In vacancy in the interface region of Al2O3 on In-terminated InP(001), 1.2 Å from interface 1 toward the InP bulk, top cation-terminated (001) InP/Al2O3 boundary, bonds to 2 O + 2 P by TASK (remark: one site in one model; includes a wider rearrangement of the stack; not converged with the cell's size; the same calculation in HSE06 missed its lab check) → defect transition level (+1/-1) above EV of InP 0.81 eV